Computed values

r²SCAN+rVV10 predicts that a (001)-oriented Mg2PdAu8 surface in C2/m, monoclinic (slab thickness = 12.4 Å) has a density of states within about 0.2 eV of the Fermi level of 0.283 states/eV per atom.

HSE gives Mg4CdHg5Te10 in C2, monoclinic a mean distance from Cd to its 4 nearest neighbours of 2.840 Å and a mean distance from Hg to its 4 nearest neighbours of 2.842 Å.

r²SCAN predicts that V substituting for Si (site 1 of 3) in SiGe in P63mc (1 in 18) (remark: doubtful: the moment doesn't fit the electron count, so bands are partly filled on this k-mesh) has a calculated widest gap near the Fermi level of 0.384 eV and a calculated gap between filled and empty levels of 0.000 eV. In the lab, Si0.5Ge0.5 (alloy, amorphous) shows an optical gap of 1.43 eV (film, hydrogenated a-Si,Ge:H, about 50 at.% Ge, magnetron sputtered, Tauc plot).

optB88-vdW gives the (100) surface of LaNiRuGe2 in I-4m2 (8.1 Å film) (remark: doubtful: the cells may differ in a second way, such as a distortion that only some of them made, so their differences needn't come from the stated change) a density of states within about 0.2 eV of the Fermi level of 0.572 states/eV per atom.

r²SCAN+SOC predicts that neutral Ca on the Pt site (Ca_Pt) (4-fold site) in Ca2RhPt3Si4 in P-4m2, tetragonal (40 atoms per supercell, pure elements as reference) (remark: doubtful: it includes the strain energy of another functional's geometry) has a formation energy of 3.52 eV.

rVV10 gives an As substitutional on O (As_O) in orthorhombic mercuric oxide (1 of 16 replaced) a net spin moment of the cell of 1 μB and a largest spin moment on one atom of 0.280 μB.

GGA-PBEsol predicts that a C substitutional on O (C_O) (site 3 of 4) in La4Al3O10 in I4/mmm, tetragonal (x_C = 5%) has a density of states within about 0.4 eV of the Fermi level of 0.036 states/eV per atom.

GGA-PBEsol predicts that NbW3Ni4Ge4 in Pm, monoclinic has a volume of 13.4 Å³ per atom.

vdW-DF2 gives a Zn substitutional on S (Zn_S) in GaS (gallium(II) sulfide) in R-3m, rhombohedral (1 of 14 replaced) a substitution energy of 3.03 eV.

HSE gives a Si substitutional on Bi (Si_Bi) in Ba3BiO in R-3m, rhombohedral (1 of 7 replaced) a substitution energy of 1.52 eV.

HSE predicts that a Lu substitutional on Mg (Lu_Mg) in orthorhombic magnesium silicon nitride (1 of 8 replaced) has a lattice constant a of 5.319 Å, a lattice constant b of 6.516 Å, a lattice constant c of 4.991 Å, a mean distance from the doped site to its 4 nearest neighbours of 2.245 Å and a change in volume per atom of 2.290 %.

r²SCAN gives V5MoSi2 in P-4m2, tetragonal a lattice constant a of 4.702 Å and a lattice constant c of 4.731 Å.